{"formula": "monoclinic CsPuSnSe₃ (cesium plutonium tin selenide)", "sg": "P2₁/m", "xc": "r2SCAN+rVV10", "per-atom electron population of the occupied Cs(5p) states": 6.0, "normalized first moment of the occupied Cs 5p projected density of states about the VBM [eV]": -9.27, "per-atom electron population of the occupied Pu(6d) states": 2.0, "per-atom electron population of the occupied Pu(5f) states": 5.3, "normalized first moment of the occupied Pu 5f projected density of states about the VBM [eV]": -0.82, "per-atom electron population of the occupied Sn(5s) states": 1.6}
{"formula": "trigonal Rb₂GdYTe₄ (rubidium gadolinium yttrium telluride)", "sg": "P3̄m1", "xc": "r2SCAN+rVV10", "E_above_hull [meV atom⁻¹]": 3, "cohesive energy Ec [eV atom⁻¹]": 4.18, "volumetric mass density [g/cm³]": 5.19, "E_form (SOC) [eV atom⁻¹]": -1.636}
{"formula": "tetragonal Cs₃Sn₂I₂Cl₅", "sg": "I4/mmm", "xc": "r2SCAN+rVV10", "E_above_hull [meV atom⁻¹]": 8, "cohesive energy Ec [eV atom⁻¹]": 3.20, "volumetric mass density [g/cm³]": 3.90, "E_form (SOC) [eV atom⁻¹]": -1.634}
{"formula": "monoclinic Nb₂FeP (niobium iron phosphide)", "sg": "P2₁/m", "xc": "DFT (r2SCAN)", "plasma frequency ωp [eV]": 2.35, "root-mean-square Fermi velocity [×10⁵ m/s]": 2.67, "resistivity–mean free path product (ρλ) [×10⁻¹⁶ Ω m²]": 25.5, "min. plasma freq. [eV]": 1.94, "largest principal value of ωp [eV]": 2.60, "ρλ along the most favorable axis [×10⁻¹⁶ Ω m²]": 21.6}
{"formula": "monoclinic Sr₂LaTaO₆ (strontium lanthanum tantalum oxide)", "sg": "P2₁/c", "xc": "DFT (r2SCAN)", "second-order elastic constant C46 [GPa]": 9.3}
{"formula": "rhombohedral Ir-Pt-Cu compound IrPt₂Cu", "sg": "R3̄m", "xc": "DFT (r2SCAN)", "heat of formation [eV atom⁻¹]": -0.01}
{"formula": "monoclinic C₉H₁₀N₂OS", "sg": "P2₁", "xc": "r2SCAN+rVV10 shifted to the HSE06 gap", "refractive index for 589 nm light polarised parallel to the b-axis": 1.75, "principal refractive index at 589 nm (axis inclined 29° to c)": 1.84, "RI at 589 nm (vibration direction 44° from a)": 1.94}
{"formula": "monoclinic NH₄Ni(HCO₂)Cl₂", "sg": "C2/c", "xc": "r2SCAN+U+rVV10", "per-atom electron population of the occupied N(2p) states": 4.2, "normalized first moment of the occupied N 2p projected density of states about the VBM [eV]": -7.64, "per-atom electron population of the occupied H(1s) states": 0.5, "normalized first moment of the occupied H 1s projected density of states about the VBM [eV]": -7.47, "per-atom electron population of the occupied Ni(3d) states": 8.2, "normalized first moment of the occupied Ni 3d projected density of states about the VBM [eV]": -2.97}
{"formula": "monoclinic V₃(P₂O₇)₂", "sg": "P2₁/c", "xc": "r2SCAN+U", "average volume of vanadium atoms by Bader partitioning [Å³]": 8.8, "average volume of phosphorus atoms by Bader partitioning [Å³]": 2.8, "average volume of oxygen atoms by Bader partitioning [Å³]": 14.6}
{"formula": "orthorhombic Ba₂Sm₂Fe₄O₁₁ (barium samarium iron oxide)", "sg": "Cmmm", "xc": "r2SCAN+U", "shear modulus of elasticity [GPa]": 83.3, "Young modulus [GPa]": 213, "Poisson coefficient": 0.28, "volumetric mass density [g/cm³]": 6.74, "bulk modulus (K) [GPa]": 160, "universal anisotropy index (5G_V/GR + KV/KR − 6)": 0.23}
{"formula": "triclinic Co-Ni-Rh compound Co₅Ni₂Rh₂", "sg": "P1̄", "xc": "DFT (r2SCAN)", "magnetization M [Bohr magnetons per atom]": 1.43}
{"formula": "orthorhombic Ti-Rh-Pt compound Ti₂RhPt₅", "sg": "Pbam", "xc": "DFT (r2SCAN)", "plasma frequency ωp [eV]": 3.30, "root-mean-square Fermi velocity [×10⁵ m/s]": 3.63, "resistivity–mean free path product (ρλ) [×10⁻¹⁶ Ω m²]": 19.2, "min. plasma freq. [eV]": 3.22, "largest principal value of ωp [eV]": 3.40, "ρλ along the most favorable axis [×10⁻¹⁶ Ω m²]": 17.6}